Calculated properties

GeZrO3 in Pm-3m, #221 by MACE-MPA-0 (machine-learned potential) -> E_form -2.1 eV atom⁻¹
Sc2MnCuC in P4/mmm by PBEsol (remark: not the ground state) -> Hill-averaged Poisson ratio 0.243, polycrystalline P-wave velocity 6.384 km/s, transverse sound velocity vt of the polycrystalline aggregate 3.717 km/s, θD from elastic constants 502.1 K